{"formula": "TaIrSe4", "sg": "Cm, no. 8", "xc": "r2SCAN and r2SCAN+rVV10", "clamped-ion dielectric permittivity ε(∞)": 13.1, "ionic part of the relative permittivity": 4.89, "optical refractive index": 3.62, "optical birefringence": 1.571, "normal-incidence reflectivity from ε_∞": 0.322, "optical polarizability [Å³ per formula unit]": 25.3}
{"formula": "CuZrNS", "sg": "R-3m, no. 166", "xc": "r2SCAN", "clamped-ion dielectric permittivity ε(∞)": 9.74, "ionic part of the relative permittivity": 11.6, "optical refractive index": 3.12, "optical birefringence": 0.169, "normal-incidence reflectivity from ε_∞": 0.265, "optical polarizability [Å³ per formula unit]": 10.1}
{"formula": "MgInMoO4", "sg": "Imma, no. 74", "xc": "r2SCAN+U and HSE06", "clamped-ion dielectric permittivity ε(∞)": 4.08, "ionic part of the relative permittivity": 4.98, "optical refractive index": 2.02, "optical birefringence": 0.210, "normal-incidence reflectivity from ε_∞": 0.114, "optical polarizability [Å³ per formula unit]": 10.6}
{"formula": "BaHo2PdO5", "sg": "P4/mbm, no. 127", "xc": "HSE06", "clamped-ion dielectric permittivity ε(∞)": 4.67, "optical refractive index": 2.16, "optical birefringence": 0.109, "normal-incidence reflectivity from ε_∞": 0.135, "optical polarizability [Å³ per formula unit]": 16.1}
{"formula": "C10H10BaO8S2", "sg": "C2/c, no. 15", "xc": "r2SCAN and r2SCAN+rVV10", "clamped-ion dielectric permittivity ε(∞)": 2.89, "ionic part of the relative permittivity": 2.78, "optical refractive index": 1.70, "optical birefringence": 0.115, "normal-incidence reflectivity from ε_∞": 0.067, "optical polarizability [Å³ per formula unit]": 29.6}
{"formula": "TiGe2O6", "sg": "C2/c, no. 15", "xc": "HSE06", "clamped-ion dielectric permittivity ε(∞)": 3.48, "optical refractive index": 1.86, "optical birefringence": 0.089, "normal-incidence reflectivity from ε_∞": 0.091, "optical polarizability [Å³ per formula unit]": 12.5}
{"formula": "Fe(TeO3)F", "sg": "P21/c", "xc": "r2SCAN+U and HSE06", "clamped-ion dielectric permittivity ε(∞)": 4.17, "ionic part of the relative permittivity": 8.38, "optical refractive index": 2.04, "optical birefringence": 0.181, "normal-incidence reflectivity from ε_∞": 0.117, "optical polarizability [Å³ per formula unit]": 9.90}
{"formula": "double perovskite Sr2CoNbO6", "sg": "Fm-3m, no. 225", "xc": "HSE06", "clamped-ion dielectric permittivity ε(∞)": 5.15, "optical refractive index": 2.27, "optical birefringence": 0.000, "normal-incidence reflectivity from ε_∞": 0.151, "optical polarizability [Å³ per formula unit]": 16.2}
{"formula": "Ba2Zn2P2O", "sg": "C2/m, no. 12", "xc": "r2SCAN", "clamped-ion dielectric permittivity ε(∞)": 7.70, "ionic part of the relative permittivity": 13.9, "optical refractive index": 2.77, "optical birefringence": 0.282, "normal-incidence reflectivity from ε_∞": 0.221, "optical polarizability [Å³ per formula unit]": 24.8}
{"formula": "olivine magnesium orthogermanate", "xc": "r2SCAN", "clamped-ion dielectric permittivity ε(∞)": 3.00, "ionic part of the relative permittivity": 4.49, "optical refractive index": 1.73, "optical birefringence": 0.073, "normal-incidence reflectivity from ε_∞": 0.072, "optical polarizability [Å³ per formula unit]": 7.27, "experiment": "refractive index = 1.698 (olivine, at 589 nm, least principal value)"}
{"formula": "Na4Al3Ge3O12Br sodalite", "xc": "HSE06", "clamped-ion dielectric permittivity ε(∞)": 2.31, "optical refractive index": 1.52, "optical birefringence": 0.000, "normal-incidence reflectivity from ε_∞": 0.043, "optical polarizability [Å³ per formula unit]": 27.3}
{"formula": "kalsilite (KAlSiO4)", "sg": "P63", "xc": "HSE06", "clamped-ion dielectric permittivity ε(∞)": 2.31, "optical refractive index": 1.52, "optical birefringence": 0.004, "normal-incidence reflectivity from ε_∞": 0.043, "optical polarizability [Å³ per formula unit]": 7.31, "experiment": "refractive index = 1.542 (kalsilite, at 589 nm), size of the birefringence = 0.005 (kalsilite, at 589 nm)"}
{"formula": "Cs2Hg3S4", "sg": "Ibam, no. 72", "xc": "r2SCAN and r2SCAN+rVV10", "clamped-ion dielectric permittivity ε(∞)": 5.00, "ionic part of the relative permittivity": 10.6, "optical refractive index": 2.24, "optical birefringence": 0.255, "normal-incidence reflectivity from ε_∞": 0.146, "optical polarizability [Å³ per formula unit]": 35.6}
{"formula": "KCdAs", "sg": "P4/nmm, no. 129", "xc": "r2SCAN and r2SCAN+rVV10", "clamped-ion dielectric permittivity ε(∞)": 8.46, "ionic part of the relative permittivity": 7.17, "optical refractive index": 2.91, "optical birefringence": 0.672, "normal-incidence reflectivity from ε_∞": 0.238, "optical polarizability [Å³ per formula unit]": 13.8}
{"formula": "HfSi2O6", "sg": "C2/c, no. 15", "xc": "HSE06", "clamped-ion dielectric permittivity ε(∞)": 2.83, "optical refractive index": 1.68, "optical birefringence": 0.042, "normal-incidence reflectivity from ε_∞": 0.065, "optical polarizability [Å³ per formula unit]": 10.3}
{"formula": "BiInS3", "sg": "P2_1/m, no. 11", "xc": "HSE06", "clamped-ion dielectric permittivity ε(∞)": 8.58, "optical refractive index": 2.93, "optical birefringence": 0.515, "normal-incidence reflectivity from ε_∞": 0.241, "optical polarizability [Å³ per formula unit]": 21.2}
{"formula": "ZnTe", "sg": "P6422", "xc": "HSE06", "clamped-ion dielectric permittivity ε(∞)": 10.1, "optical refractive index": 3.17, "optical birefringence": 0.322, "normal-incidence reflectivity from ε_∞": 0.271, "optical polarizability [Å³ per formula unit]": 9.14, "experiment": "ZnTe (F-43m): refractive index = 2.76 (at 1240 nm, 298 K); ZnTe (zincblende, F-43m): electronic permittivity = 7.3"}
{"formula": "CsRb2SiF7", "sg": "P4/mbm, no. 127", "xc": "HSE06", "clamped-ion dielectric permittivity ε(∞)": 2.04, "optical refractive index": 1.43, "optical birefringence": 0.010, "normal-incidence reflectivity from ε_∞": 0.031, "optical polarizability [Å³ per formula unit]": 11.6}
{"formula": "monoclinic gadolinium oxide", "sg": "C2/m, no. 12", "xc": "r2SCAN and HSE06", "clamped-ion dielectric permittivity ε(∞)": 4.05, "ionic part of the relative permittivity": 20.3, "optical refractive index": 2.01, "optical birefringence": 0.039, "normal-incidence reflectivity from ε_∞": 0.113, "optical polarizability [Å³ per formula unit]": 8.71, "experiment": "refractive index = 2.04 (B-type, at 589 nm, only one index listed); Gd2O3 (Ia-3): electronic permittivity = 4.41 (square of refractive index)"}
{"formula": "Mg3ZnO4", "sg": "Pm-3m", "xc": "r2SCAN", "clamped-ion dielectric permittivity ε(∞)": 3.43, "ionic part of the relative permittivity": 8.91, "optical refractive index": 1.85, "optical birefringence": 0.000, "normal-incidence reflectivity from ε_∞": 0.089, "optical polarizability [Å³ per formula unit]": 8.05}
{"formula": "gallium(II) sulfide (GaS)", "sg": "P-6m2, no. 187", "xc": "r2SCAN and r2SCAN+rVV10", "clamped-ion dielectric permittivity ε(∞)": 5.90, "ionic part of the relative permittivity": 2.20, "optical refractive index": 2.43, "optical birefringence": 0.317, "normal-incidence reflectivity from ε_∞": 0.174, "optical polarizability [Å³ per formula unit]": 6.38, "experiment": "GaS (P63/mmc): refractive index = 2.715 (at 633 nm); GaS (hexagonal, P63/mmc): electronic permittivity = 6.7 (in the basal plane)"}
{"formula": "C5H5N2NaO4", "sg": "P-1", "xc": "HSE06", "clamped-ion dielectric permittivity ε(∞)": 2.83, "optical refractive index": 1.68, "optical birefringence": 0.504, "normal-incidence reflectivity from ε_∞": 0.065, "optical polarizability [Å³ per formula unit]": 15.7}
{"formula": "Ag5(PO4)Se", "sg": "P4/nmm", "xc": "r2SCAN", "clamped-ion dielectric permittivity ε(∞)": 6.21, "ionic part of the relative permittivity": 7.34, "optical refractive index": 2.49, "optical birefringence": 0.224, "normal-incidence reflectivity from ε_∞": 0.183, "optical polarizability [Å³ per formula unit]": 26.1}
{"formula": "SrMg3(CO3)4", "sg": "R32", "xc": "HSE06", "clamped-ion dielectric permittivity ε(∞)": 2.58, "optical refractive index": 1.61, "optical birefringence": 0.159, "normal-incidence reflectivity from ε_∞": 0.054, "optical polarizability [Å³ per formula unit]": 17.3}
{"formula": "CoGe(BO3)2", "sg": "R-3, no. 148", "xc": "HSE06", "clamped-ion dielectric permittivity ε(∞)": 3.43, "optical refractive index": 1.85, "optical birefringence": 0.100, "normal-incidence reflectivity from ε_∞": 0.089, "optical polarizability [Å³ per formula unit]": 9.34}
{"formula": "GdYO3", "sg": "Pnma", "xc": "HSE06", "clamped-ion dielectric permittivity ε(∞)": 3.95, "optical refractive index": 1.99, "optical birefringence": 0.060, "normal-incidence reflectivity from ε_∞": 0.109, "optical polarizability [Å³ per formula unit]": 8.50}
{"formula": "Ge3F8", "sg": "P2_1/c, no. 14", "xc": "r2SCAN and r2SCAN+rVV10", "clamped-ion dielectric permittivity ε(∞)": 2.75, "ionic part of the relative permittivity": 16.5, "optical refractive index": 1.66, "optical birefringence": 0.071, "normal-incidence reflectivity from ε_∞": 0.061, "optical polarizability [Å³ per formula unit]": 12.6}
{"formula": "Sr2ZnO3", "sg": "Immm", "xc": "HSE06", "clamped-ion dielectric permittivity ε(∞)": 3.72, "optical refractive index": 1.93, "optical birefringence": 0.099, "normal-incidence reflectivity from ε_∞": 0.101, "optical polarizability [Å³ per formula unit]": 10.2}
{"formula": "Sr3P2O2S6", "sg": "P-3m1, no. 164", "xc": "HSE06", "clamped-ion dielectric permittivity ε(∞)": 3.92, "optical refractive index": 1.98, "optical birefringence": 0.135, "normal-incidence reflectivity from ε_∞": 0.108, "optical polarizability [Å³ per formula unit]": 34.6}
{"formula": "AlVO3", "sg": "Pnma", "xc": "HSE06", "clamped-ion dielectric permittivity ε(∞)": 4.60, "optical refractive index": 2.14, "optical birefringence": 0.136, "normal-incidence reflectivity from ε_∞": 0.132, "optical polarizability [Å³ per formula unit]": 5.78}
{"formula": "potassium selenocyanate (KSeCN)", "sg": "P2_1/c, no. 14", "xc": "r2SCAN and r2SCAN+rVV10", "clamped-ion dielectric permittivity ε(∞)": 2.80, "ionic part of the relative permittivity": 2.06, "optical refractive index": 1.67, "optical birefringence": 0.188, "normal-incidence reflectivity from ε_∞": 0.064, "optical polarizability [Å³ per formula unit]": 8.33}
{"formula": "CaMo2O7", "sg": "P2_1, no. 4", "xc": "HSE06", "clamped-ion dielectric permittivity ε(∞)": 2.68, "optical refractive index": 1.64, "optical birefringence": 0.083, "normal-incidence reflectivity from ε_∞": 0.058, "optical polarizability [Å³ per formula unit]": 15.8}